DFT results

TiSnO4 (space group I4_1md), antimony-on-tin substitution (SbSn) by r2SCAN with HSE06 band edges -> (+/0) defect level above the top of the valence band 3.13 eV, (+/0) defect level below the bottom of the conduction band 0.31 eV
Ca2ZnO3 (space group Cmc2_1), native zinc interstitial (Zn_i) by r2SCAN with HSE06 band edges (remark: further charges may be stable) -> number of singly occupied orbitals in the +2 charge state 0.00, number of singly occupied orbitals in the +1 charge state 1, number of singly occupied orbitals in the 0 charge state 0.00
Ba3As2P4O16 (space group C2/c), carbon-on-oxygen substitution (CO), crystallographic site 8f, atomic coordinates (0.16, 0.43, 0.34) by r2SCAN with HSE06 band edges -> PL FWHM (300 K, hole capture, initial charge -1) 0.84 eV
NaLaNiWO6 (space group P2_1/m), (100) surface plane, 2 O termination above O and LaNiW, from the bulk band edges by hybrid DFT (HSE06) -> ionization energy 7.32 eV
Ti5C4O (space group R-3m), (10-110) surface plane, Ti5C4O termination above Ti5C4O by DFT (r2SCAN) -> WF 3.62 eV
AgMg2GaTe4 (space group I-42m), magnesium vacancy (VMg) by hybrid DFT (HSE06) (remark: further charges may be stable) -> (-/2-) defect level above the top of the valence band 0.76 eV, (-/2-) defect level below the bottom of the conduction band 1.42 eV
SrAg2 (space group Imma), (001) surface, ending in Sr over 2 Ag by DFT (r2SCAN) -> mean of the two principal surface stresses (tension positive) 0.8 N/m
YSc6Zr (space group P-6m2), (10-11) surface plane, ScZr termination above YSc and, on the other side, 2 Sc termination above 2 Sc and YSc by DFT (r2SCAN) -> average surface formation energy 1.32 J/m², mean tensile surface stress averaged over in-plane directions 0.8 N/m
SnSiF6 (space group Fm-3m), (111) surface, ending in half a plane of Sn over 3 F, from the bulk band edges by DFT (r2SCAN) -> ionization energy 7.54 eV
CoPdO2 delafossite, neutral palladium vacancy (VPd), Pd-rich limit by r2SCAN+U -> defect formation enthalpy ΔHf 1.68 eV
Ti7NbN8 (space group Fm-3m), (111) surface plane, a half layer of Ti termination above 4 N by DFT (r2SCAN) -> WF 3.74 eV
Ba4TiN4 (space group P-1), self-trapped hole by DFT (r2SCAN) (remark: no self-trapped carrier was found) -> self-trapping energy EST 0.00 eV